Ba2Ga2O5 [Imma]; DFT-r2SCAN; hydrostatic pressure coefficient of the energy gap 46.8 meV/GPa; calculated hydrostatic deformation potential of the gap (dE_g/dlnV) -5.44 eV; calculated hydrostatic deformation potential of the lowest direct gap (dE/d ln V) -5.44 eV; B 116 GPa
monoclinic Na1 O8 S2 Sb1 [C2/m]; DFT-r2SCAN; shortest S–O distance 1.44 Å; shortest Sb–O distance 2.28 Å; shortest Na–O distance 2.31 Å
orthorhombic Li1 S4 Ti1 U1 [Imma]; DFT-r2SCAN; (ρλ)_max (worst transport axis) 137 ×10⁻¹⁶ Ω m²; spin polarisation of the current 100 %
tetragonal Ni1 Pt3 [I4/mmm]; DFT-r2SCAN; heat of formation -0.06 eV atom⁻¹
tetragonal Co2 Ir1 Rh1 [P4mm]; DFT-r2SCAN; largest on-site spin moment (sphere-integrated) 2.11 μ_B
monoclinic La1 Li2 Te4 Y1 [P2/m]; r2SCAN+rVV10; mean atoms-in-molecules (AIM) basin volume for Li 4.4 Å^3; mean atoms-in-molecules (AIM) basin volume for La 22.9 Å^3; mean atoms-in-molecules (AIM) basin volume for Y 16.6 Å^3; mean atoms-in-molecules (AIM) basin volume for Te 47.8 Å^3
hexagonal Hf6 Mn1 P2 [P-62m]; r2SCAN+SOC; orbital magnetic moment of manganese with spins along c -0.046 μ_B; orbital magnetic moment of manganese with spins along [120] -0.051 μ_B
orthorhombic Ga1 Ta6 W5 [Immm]; DFT-r2SCAN; mean net atomic charge of Ta from Bader analysis 0.72 e; mean net atomic charge of W from Bader analysis -0.75 e; mean net atomic charge of Ga from Bader analysis -0.54 e